amorphous SiO2 with 4.1 OH per nm², reaction O-H* + Mo(cht)(CO)3 → O-Mo(CO)3(cht·H)* (Mo(cht)(CO)3 = tricarbonyl(cycloheptatriene)molybdenum) at a full inhibitor layer of butylphosphonic acid (bound by BuPO3H2 + OH* → PC4H10O3* + H2O; 3.4 per nm²), less one molecule per cell,, 1.45 nm² cell by optB88-vdW//r2SCAN+rVV10 (remark: not checked against measurements; one patch of a glass that a learned potential made; the slab has a lower form) -> transition-state energy (relative to the separated reactants) 0.24 eV, activation barrier (from the adsorbed state) 1.27 eV, shift of the transition-state energy by the inhibitor (inhibited less uninhibited surface, each at its best site) 0.50 eV, reaction energy (from the separated reactants to the adsorbed products) 0.14 eV